Q: What does DFT-PBEsol give for Mn2FeAs [F-43m]?
A: The elastic stiffness constant C12 is 201.4 GPa, the elastic stiffness constant C44 is 126.4 GPa, the maximum local spin moment is 2.615 μ_B, the VRH Poisson's ratio is 0.333, the longitudinal sound speed in the polycrystalline material is 6.289 km/s and the polycrystalline transverse sound velocity is 3.144 km/s.

Task: estimate the DFT-PBEsol result for Mn2FeGa [F-43m] (remark: doubtful).
Answer: elastic stiffness constant C12 166.8 GPa, elastic stiffness constant C44 133.0 GPa, maximum local spin moment 2.530 μ_B and VRH Poisson's ratio 0.327

Task: estimate the DFT-PBEsol result for tetragonal Cu₂NiMn [I-4m2].
Answer: elastic stiffness constant C12 145.2 GPa, elastic stiffness constant C13 142.3 GPa, elastic stiffness constant C33 235.8 GPa, elastic stiffness constant C44 110.5 GPa, maximum local spin moment 3.361 μ_B and VRH Poisson's ratio 0.305

Q: What does DFT-PBEsol give for cubic Al₂FeRu [Fm-3m]?
A: The elastic stiffness constant C12 is 151.6 GPa, the elastic stiffness constant C44 is 129.2 GPa, the maximum local spin moment is 1.078 μ_B, the VRH Poisson's ratio is 0.282, the longitudinal sound speed in the polycrystalline material is 6.887 km/s and the polycrystalline transverse sound velocity is 3.793 km/s.

Task: estimate the DFT-PBEsol result for rhombohedral ZnCo₃ [R-3m].
Answer: elastic stiffness constant C12 156.1 GPa, elastic stiffness constant C13 104.3 GPa, elastic stiffness constant C33 355.8 GPa, elastic stiffness constant C44 72.12 GPa, maximum local spin moment 1.629 μ_B and VRH Poisson's ratio 0.322

Q: What does DFT-PBEsol give for tetragonal Fe₂Ge [I4/mmm]?
A: The elastic stiffness constant C12 is 124.2 GPa, the elastic stiffness constant C13 is 141.5 GPa, the elastic stiffness constant C33 is 284.1 GPa, the elastic stiffness constant C44 is 68.89 GPa, the maximum local spin moment is 2.245 μ_B and the VRH Poisson's ratio is 0.354.

Q: What does DFT (r2SCAN) give for rhombohedral FeLa [R-3m] (remark: doubtful: it relaxed to a cell whose proportions differ from the given one's by over 8%)?
A: The elastic stiffness constant C12 is 20.90 GPa, the elastic stiffness constant C13 is 11.80 GPa, the elastic stiffness constant C33 is 18.03 GPa, the elastic stiffness constant C44 is 11.96 GPa, the maximum local spin moment is 2.673 μ_B and the VRH Poisson's ratio is 0.261.

Task: estimate the DFT-PBEsol result for tetragonal PdPt₄Co [P4/mmm].
Answer: elastic stiffness constant C12 146.9 GPa, elastic stiffness constant C13 211.5 GPa, elastic stiffness constant C33 331.8 GPa, elastic stiffness constant C44 101.6 GPa, VRH Poisson's ratio 0.349 and longitudinal sound speed in the polycrystalline material 4.544 km/s

Task: estimate the DFT-PBEsol result for MnFeAs [F-43m].
Answer: elastic stiffness constant C12 125.9 GPa, elastic stiffness constant C44 77.33 GPa, maximum local spin moment 2.377 μ_B, VRH Poisson's ratio 0.313, longitudinal sound speed in the polycrystalline material 5.879 km/s and polycrystalline transverse sound velocity 3.069 km/s
Experimentally, MnFeAs (tetragonal, P4/nmm) has an ordered moment of 3.6 μB (for Mn, 290 K).

Q: What does DFT-PBEsol give for cubic PtFeTiLi [F-43m]?
A: The elastic stiffness constant C12 is 119.2 GPa, the elastic stiffness constant C44 is 67.22 GPa, the maximum local spin moment is 0.892 μ_B, the VRH Poisson's ratio is 0.335, the longitudinal sound speed in the polycrystalline material is 4.697 km/s and the polycrystalline transverse sound velocity is 2.343 km/s.

Task: estimate the DFT-PBEsol result for cubic CoCrTi₂ [Fm-3m].
Answer: elastic stiffness constant C12 113.7 GPa, elastic stiffness constant C44 53.04 GPa, maximum local spin moment 0.595 μ_B, VRH Poisson's ratio 0.331, longitudinal sound speed in the polycrystalline material 6.453 km/s and polycrystalline transverse sound velocity 3.244 km/s

Task: estimate the DFT-PBEsol result for cubic CoMn₃ [Fm-3m] (remark: doubtful).
Answer: elastic stiffness constant C12 154.5 GPa, elastic stiffness constant C44 130.2 GPa, maximum local spin moment 2.524 μ_B, VRH Poisson's ratio 0.286, longitudinal sound speed in the polycrystalline material 6.264 km/s and polycrystalline transverse sound velocity 3.428 km/s

Q: What does DFT-PBEsol give for cubic GaCoRuV [F-43m]?
A: The elastic stiffness constant C12 is 219.2 GPa, the elastic stiffness constant C44 is 112.6 GPa, the maximum local spin moment is 0.678 μ_B, the VRH Poisson's ratio is 0.374, the longitudinal sound speed in the polycrystalline material is 5.885 km/s and the polycrystalline transverse sound velocity is 2.638 km/s.

Q: What does DFT-PBEsol give for cubic AlCo₂Mo [Fm-3m]?
A: The elastic stiffness constant C12 is 195.0 GPa, the elastic stiffness constant C44 is 131.7 GPa, the maximum local spin moment is 1.116 μ_B, the VRH Poisson's ratio is 0.342, the longitudinal sound speed in the polycrystalline material is 6.278 km/s and the polycrystalline transverse sound velocity is 3.075 km/s.

Task: estimate the DFT-PBEsol result for rhombohedral NiPdF₂ [R-3m].
Answer: elastic stiffness constant C12 46.79 GPa, elastic stiffness constant C13 30.29 GPa, elastic stiffness constant C33 69.97 GPa, elastic stiffness constant C44 9.59 GPa, maximum local spin moment 1.440 μ_B and VRH Poisson's ratio 0.348

Q: What does rVV10 give for MnRuSe2 [P-4m2]?
A: The elastic stiffness constant C12 is 47.26 GPa, the elastic stiffness constant C13 is 19.63 GPa, the elastic stiffness constant C33 is 41.96 GPa, the elastic stiffness constant C44 is 12.24 GPa, the maximum local spin moment is 2.658 μ_B and the VRH Poisson's ratio is 0.264.